Simulation summary

| formula | space group | method | modulus of rigidity (G) [GPa] | Young's modulus (Y) [GPa] |
|---|---|---|---|---|
| VAl₄ | Cm | DFT (r2SCAN) | 61 | 153 |
| Sc₆AgPb | P6̄m2 | DFT (r2SCAN) | 36 | 91 |
| MnReO5 | P-1 | DFT (r2SCAN) | 67 | 165 |
| Na₃Fe₆Co₁₈SiP₁₄ | Cmm2 | DFT (r2SCAN) | 95 | 234 |
| Ni2PtGa | Cmcm | DFT (r2SCAN) | 64 | 174 |
| CuAu₆In₂ | P6̄2m | DFT (PBEsol) | 19 | 55 |
| Pb₂Bi₂Cu₂O₄TeSe | P4/nmm | r2SCAN+rVV10 | 27 | 70 |
| MgV₁₀Cu₇ | Amm2 | DFT (r2SCAN) | 46 | 126 |
| WPt10Au4 | C2/m | DFT (r2SCAN) | 55 | 154 |
| Ni3Pd | P4/nmm | DFT (r2SCAN) | 85 | 224 |
| ZnInBr₃ | Pnma | r2SCAN+rVV10 | 11 | 28 |
| Sc₂HfN₃ | P3̄m1 | DFT (r2SCAN) | 177 | 424 |
| Ba₃₅PdO₃₆ | Amm2 | DFT (r2SCAN) | 28 | 74 |
| Co₅Ni₃Pt₇ | Cmmm | DFT (r2SCAN) | 96 | 251 |
| CsRh₆Al₄As₂ | P4/mmm | DFT (r2SCAN) | 55 | 134 |
| Cs2SnTe3 | Cmce | r2SCAN+rVV10 | 7 | 18 |